Simulation summary

WNi [R-3m, no. 166] by DFT (PBEsol) -> density of states within about 0.2 eV of the Fermi energy 1.083 states/eV per atom, Fermi-surface average of v_F 4.263 10⁵ m/s
ordered In0.8Ga0.2Sb [R3m, no. 160], at 6 GPa by DFT-LDA (remark: doubtful) -> density of states within about 0.2 eV of the Fermi energy 0.019 states/eV per atom
CdSiBi2 [P-4m2, no. 115] by DFT (PBE) -> density of states within about 0.2 eV of the Fermi energy 0.515 states/eV per atom
corundum-type titanium sesquioxide by DFT-LDA (remark: doubtful) -> density of states within about 0.2 eV of the Fermi energy 0.399 states/eV per atom
Nb5VN3 [Cm], -0.75% biaxial strain in the (001) plane by DFT (PBE) -> density of states within about 0.2 eV of the Fermi energy 0.446 states/eV per atom, E_strain 2.050 meV/atom, mean in-plane stress σ_∥ (positive = tensile) -3.414 GPa
ordered Hf0.5Zr0.5Si [P21/m, no. 11] by DFT (PBE) -> density of states within about 0.2 eV of the Fermi energy 0.242 states/eV per atom
TlBiMo2O6 [Pmm2, no. 25] by TPSS -> density of states within about 0.2 eV of the Fermi energy 0.281 states/eV per atom
Be3Cu [C2/m, no. 12] by DFT (PBE) -> density of states within about 0.2 eV of the Fermi energy 0.156 states/eV per atom
PbSnAs2 [I-42d, no. 122] by DFT (PBEsol) (remark: doubtful) -> density of states within about 0.2 eV of the Fermi energy 0.164 states/eV per atom
TaNbRu5Pt [Pmm2, no. 25], -1% biaxial strain in the (001) plane by DFT (PBEsol) -> density of states within about 0.2 eV of the Fermi energy 0.937 states/eV per atom, E_strain 4.257 meV/atom, mean in-plane stress σ_∥ (positive = tensile) -4.697 GPa
MnCo3 [P4/mmm, no. 123] by DFT (PBEsol) (remark: doubtful) -> density of states within about 0.2 eV of the Fermi energy 1.111 states/eV per atom
Pd4Al3Pb [R3, no. 146] by SCAN -> density of states within about 0.2 eV of the Fermi energy 0.200 states/eV per atom
Sr2NbTiO6 [P4/mmm, no. 123], +1% uniaxial strain along [001] by DFT (PBE) -> density of states within about 0.2 eV of the Fermi energy 0.205 states/eV per atom, E_strain 1.103 meV/atom, uniaxial stress (tension positive) 2.719 GPa
BaTi2HfO6 [P4/mmm, no. 123] by DFT (PBEsol) -> density of states within about 0.2 eV of the Fermi energy 0.458 states/eV per atom
Ru2NiSi6 [Immm] by DFT (PBEsol) -> density of states within about 0.2 eV of the Fermi energy 0.352 states/eV per atom
tungsten diarsenide [C2/m, no. 12], +3% uniaxial strain along [100], other dimensions held by r2SCAN meta-GGA -> density of states within about 0.2 eV of the Fermi energy 0.419 states/eV per atom
bismuth disulfide [P63/mmc, no. 194] by PBE+D3(BJ) -> density of states within about 0.2 eV of the Fermi energy 0.839 states/eV per atom, total energy with respect to the C2/m structure 383.1 meV/atom
LaPd5 [P6/mmm, no. 191], on the lattice of LaNi5 by DFT (PBEsol) -> density of states within about 0.2 eV of the Fermi energy 0.585 states/eV per atom
CrTi2HfN4 [Pmmm, no. 47], -1% biaxial strain in the (001) plane by DFT (PBE) -> density of states within about 0.2 eV of the Fermi energy 0.382 states/eV per atom, spin polarisation near the Fermi level -4.94 %, largest on-site spin moment 1.923 μ_B
MnRuGa2 [P4/mmm, no. 123] by DFT (PBE) -> density of states within about 0.2 eV of the Fermi energy 0.547 states/eV per atom, Fermi-surface average of v_F 3.854 10⁵ m/s, spin polarisation near the Fermi level -35.43 %, largest on-site spin moment 2.523 μ_B
MnFe [Pm-3m, no. 221], +3% uniaxial strain along [111] by DFT-LDA -> density of states within about 0.2 eV of the Fermi energy 1.212 states/eV per atom, Fermi-surface average of v_F 2.934 10⁵ m/s, spin polarisation near the Fermi level 50.72 %, largest on-site spin moment 1.643 μ_B
famatinite-type Cu3AsSe4 by DFT-LDA -> density of states within about 0.2 eV of the Fermi energy 0.400 states/eV per atom
RuNiCo2 [P4/mmm] by revPBE -> density of states within about 0.2 eV of the Fermi energy 1.324 states/eV per atom, Fermi-surface average of v_F 2.759 10⁵ m/s, spin polarisation near the Fermi level 8.35 %, largest on-site spin moment 1.350 μ_B
Sr2TiRuO6 [I4/m, no. 87] by r²SCAN+rVV10 -> density of states within about 0.2 eV of the Fermi energy 0.217 states/eV per atom, spin polarisation near the Fermi level -100 %, largest on-site spin moment 1.464 μ_B